We ran ωB97M-V//PBE0-D3(BJ) on the gas-phase reaction CoCl2(PMe3) → CoCl2 + PMe3 (remark: this method missed its lab check; a ground state's spin is unsure) and found that its bond dissociation enthalpy at 298 K is 118.0 kJ/mol, its Gibbs energy of reaction at 298 K and 1 bar is 80 kJ/mol, its Gibbs energy of reaction at 500 K and 1 bar is 52 kJ/mol and its Gibbs energy of reaction at 700 K and 1 bar is 24 kJ/mol.
We ran ωB97M-V//PBE0-D3(BJ) on the gas-phase reaction MoO2(tBu-amd)2 → MoO2(tBu-amd) + tBu-amd (tBu-amd: N,N'-di-tert-butylacetamidinato) (remark: not checked against measurements) and found that its bond dissociation enthalpy at 298 K is 246.2 kJ/mol, its Gibbs energy of reaction at 298 K and 1 bar is 170 kJ/mol, its Gibbs energy of reaction at 500 K and 1 bar is 117 kJ/mol and its Gibbs energy of reaction at 700 K and 1 bar is 65 kJ/mol.
When the gas-phase reaction SiH3(NCO) → SiH3 + NCO is calculated with PBE0-D3(BJ) (remark: not checked against measurements), the bond dissociation enthalpy at 298 K is 472.4 kJ/mol and the reaction entropy at 298 K and 1 bar is 145 J/(mol K).
We ran ωB97M-V//PBE0-D3(BJ) on the gas-phase reaction SnMe3(OSiMe3) → SnMe3 + OSiMe3 (remark: not checked against measurements) and found that its bond dissociation enthalpy at 298 K is 421.6 kJ/mol, its Gibbs energy of reaction at 298 K and 1 bar is 368 kJ/mol, its Gibbs energy of reaction at 500 K and 1 bar is 330 kJ/mol and its Gibbs energy of reaction at 700 K and 1 bar is 291 kJ/mol.
When the gas-phase reaction MoO2Cl2 → MoO2Cl + Cl is calculated with PBE0-D3(BJ), the bond dissociation enthalpy at 298 K is 411.9 kJ/mol and the reaction entropy at 298 K and 1 bar is 148 J/(mol K).
When the gas-phase reaction Co(CF3)(CO)4 → Co(CF3)(CO)3 + CO is calculated with CCSD(T)//PBE0-D3(BJ) (remark: a ground state's spin is unsure; a large T1 diagnostic), the bond dissociation enthalpy at 298 K is 138.6 kJ/mol.
We ran CCSD(T)//PBE0-D3(BJ) on the gas-phase reaction CuCp(PEt3) → CuCp + PEt3 and found that its bond dissociation enthalpy at 298 K is 244.9 kJ/mol.
We ran r2SCAN-D4//PBE0-D3(BJ) on the gas-phase reaction W(NEt2)5 → W(NEt2)4 + NEt2 (remark: not checked against measurements) and found that its bond dissociation enthalpy at 298 K is 166.0 kJ/mol.
We ran r2SCAN-D4//PBE0-D3(BJ) on the gas-phase reaction In(mmp)3 → In(mmp)2 + mmp (mmp: 1-methoxy-2-methyl-2-propoxo) (remark: not checked against measurements) and found that its bond dissociation enthalpy at 298 K is 328.7 kJ/mol.
When the gas-phase reaction Ru(CO)4 → Ru(CO)3 + CO is calculated with ωB97M(2)//PBE0-D3(BJ) (remark: this method missed its lab check), the bond dissociation enthalpy at 298 K is 171.9 kJ/mol.
We ran ωB97M-V//PBE0-D3(BJ) on the gas-phase reaction AlMe3(OMe2) → AlMe3 + Me2O (remark: this method missed its lab check) and found that its bond dissociation enthalpy at 298 K is 83.5 kJ/mol, its Gibbs energy of reaction at 298 K and 1 bar is 35 kJ/mol, its Gibbs energy of reaction at 500 K and 1 bar is 4 kJ/mol and its Gibbs energy of reaction at 700 K and 1 bar is -27 kJ/mol.
When the gas-phase reaction AlEt2 → AlEt + Et is calculated with ωB97M(2)//PBE0-D3(BJ) (remark: not checked against measurements), the bond dissociation enthalpy at 298 K is 162.3 kJ/mol.